When a neutral S vacancy in α-AgSbS2 (C2/c) is calculated with r2SCAN+rVV10, the change in total cell magnetization due to one vacancy is 0.00 μ_B.
We ran r2SCAN on the (110) surface of Gd2Ti2O7 (Fd-3m) and found that its ionization energy is 5.85 eV.
When β-Y2Si2O7 (C2/m) is calculated with a search for hops corrected in HSE06 (with a learned potential, which alone relaxed some or all structures), the copper interstitial migration energy along the most favorable pathway (HSE06) is 0.43 eV.
We ran r2SCANh on InMo3Se3 (P63/m) and found that its formation energy per atom is -0.54 eV per atom.
We ran r2SCAN on a neutral vacant N site in B4Co4N3Y3 (I4/mmm) and found that its change in total cell magnetization due to one vacancy is 0.00 μ_B.
We ran r2SCAN+rVV10 on the (0 1 1) GaRb3Sb2 surface (Ibam) and found that its γ_surf is 0.29 J m⁻².
When the (10-11) surface of Ru3Rh (P63/mmc) is calculated with r2SCAN, the work function is 4.59 eV.
We ran the study of doping limits (r2SCAN, against HSE06's band edges) on wurtzite MgTe (P63mc) and found that its p-type doping limit relative to the valence band maximum is 0.13 eV and its upper limit of the Fermi level under n-type doping, measured down from the CBM is -0.06 eV.
We ran r2SCAN+U on the (0001) Ge2KO9V3 surface (P63/mmc) (on: anion) and found that its E_ads(CH3) on an anion is 0.07 eV.
When CaGa2Ni3 (P6/mmm) is calculated with r2SCAN, the average vacancy-set energy is 1.26 eV.
We ran r2SCAN on Cd3Cs2K2O5 (P-1) and found that its energy to create one oxygen vacancy on a crystal facet is 2.87 eV.
We ran HSE06, as a correction to r2SCAN+rVV10 on the (0001) Al2Mg2Po5 surface (P-3m1) and found that its E_vac − E_VBM (HSE06) is 4.34 eV and its HSE06 electron affinity is 4.10 eV.